Computed values

| Compound | Case | Theory | Remark | Lower bound on log10(r_uptake on Mo(110) / r_uptake on ZrO2) at 550 °C | Upper limit of the log10 uptake-rate ratio Mo(110)/ZrO2 at 550 °C |
|---|---|---|---|---|---|
| clean Mo(110) versus hydroxylated monoclinic ZrO2(-111) with bridging OH at 4.5 per nm² | initial uptake of MoCl5 after the inhibitor pyridine (100 Pa; a layer with a one-molecule gap in each cell wherever it stays), under 10 Pa of precursor | transition-state theory on rev-vdW-DF2//r²SCAN+rVV10 (no better than guessing on published processes) | this method missed its lab check on sticking probabilities; first steps on ideal surfaces, not a film's selectivity; the limits are for a further step that takes 1 s or no time; this approach missed its lab check on selectivity; uptake on Mo(110) may be too high; uptake on ZrO2 may be too high | -3.0 | 0.0 |